First-principles data

monoclinic ScGa$_{2}$AlO$_{6}$ (space group Cm), under biaxial strain of -1.5% in the (100) plane by PBE => energy relative to the unstrained cell 3.540 meV/atom, mean in-plane stress, positive in tension -3.424 GPa
trigonal Ga$_{5}$AlN$_{6}$ (space group P31m), +4.5% biaxial strain parallel to (0001), zero out-of-plane strain by LDA => energy relative to the unstrained cell 66.46 meV/atom, mean in-plane stress, positive in tension 19.16 GPa